## tetragonal PdPtCo2 (P4mm, #99), biaxially strained by -2.4% in the (110) plane
SevenNet-l3i5 (machine-learned potential) results
mean in-plane stress, positive in tension: -5.607 GPa

## Sn4SeTe3 (P4/mmm), -1.5% biaxial strain in the (001) plane
PBE results
mean in-plane stress, positive in tension: -2.015 GPa

## monoclinic PbSnSeTe (P21/m, #11), biaxially strained by +1.2% in the (100) plane
PBEsol results
mean in-plane stress, positive in tension: 1.026 GPa

## monoclinic TiZrHfSiO8 (P2, #3), +2% biaxial strain in (100), no Poisson relaxation
r2SCAN results
mean in-plane stress, positive in tension: 8.188 GPa

## hexagonal CuCaP (P63/mmc, #194), +1% biaxial strain in (0001), no Poisson relaxation
PBEsol results
remark: doubtful
mean in-plane stress, positive in tension: 2.435 GPa

## cubic BaTiO3 (Pm-3m), +1.6% biaxial strain in the (001) plane, other dimensions held
r2SCAN results
mean in-plane stress, positive in tension: 6.226 GPa

## orthorhombic AlGa3In2Sb6 (Pmm2, #25), biaxially strained by +2.4% in the (100) plane
PBEsol results
mean in-plane stress, positive in tension: 2.153 GPa

## monoclinic TiZrHf2O8 (Pm, #6), +4.5% biaxial strain in (010), no Poisson relaxation
PBEsol results
mean in-plane stress, positive in tension: 14.91 GPa

## trigonal GaIn3Sb4 (P3m1, #156), biaxially strained by +4.5% in the (0001) plane
PBEsol results
mean in-plane stress, positive in tension: 3.575 GPa

## rhombohedral PbSnCe2O6 (R3, #146), biaxially strained by +3% in the (0001) plane
PBEsol results
mean in-plane stress, positive in tension: 3.912 GPa

## trigonal Ge2Ga2Te5 (P-3m1, #164), biaxially strained by +2.4% in the (0001) plane
rev-vdW-DF2 results
mean in-plane stress, positive in tension: 1.490 GPa

## SnSb (Pmna), -1% biaxial strain in the (001) plane
PBEsol results
mean in-plane stress, positive in tension: -0.622 GPa

## monoclinic ZnHgBa2O4 (P2, #3), +4.5% biaxial strain in (100), no Poisson relaxation
PBE results
mean in-plane stress, positive in tension: 5.297 GPa

## monoclinic GeSi5N8 (Pm, #6), biaxially strained by +2.4% in the (010) plane
LDA results
mean in-plane stress, positive in tension: 12.37 GPa

## tetragonal Ti2ZrBa3O9 (P4/mmm, #123), biaxially strained by +3% in the (100) plane
PBEsol results
mean in-plane stress, positive in tension: 9.149 GPa

## rhombohedral Al3LuO6 (R3, #146), +2.25% biaxial strain in (11-20), no Poisson relaxation
PBE results
mean in-plane stress, positive in tension: 8.607 GPa